Computed values

| Formula | Symmetry | System | Functional | Result |
|---|---|---|---|---|
| KScSn2O6 (potassium scandium tin oxide) | P4/mmm | on the lattice of KGdSn2O6 | GGA-PBEsol | mean distance to the closest neighbouring atom 2.170 Å; Sc-site bond length averaged over the 12 nearest neighbours 2.672 Å |
| TiPt3S6Se2 | P3m1 | +2.4% biaxial strain in the (0001) plane, other dimensions held | PBE+D3(BJ) | mean distance to the closest neighbouring atom 2.450 Å; shortest center-to-vertex distance in the Se coordination polyhedron 2.490 Å; longest Se–X distance (X = first-shell neighbor) 2.496 Å |